[DFT (r2SCAN)] PbTaSe2 [P-6m2, No. 187], at 3 GPa: DOS within ~0.2 eV of EF = 0.390 states/eV per atom, average electron speed at the Fermi level = 5.341 10⁵ m/s
[LDA+SOC] WTaSe4 [P-6m2, No. 187]: DOS within ~0.2 eV of EF = 0.413 states/eV per atom
[rev-vdW-DF2] Ni2Ge [P63/mmc, No. 194], on the lattice of Ni2In: DOS within ~0.2 eV of EF = 0.804 states/eV per atom, maximum atom-resolved spin moment = 0.000 μ_B
[LDA (VWN)] Ga3ScC [Pm-3m, No. 221] (remark: doubtful): DOS within ~0.2 eV of EF = 0.609 states/eV per atom